{"formula": "ordered GaP0.5As0.5", "sg": "P3m1, no. 156", "case": "(11-20) face, film thickness 3.9 Å", "xc": "GGA-PBEsol", "CBM depth below vacuum [eV]": 3.84}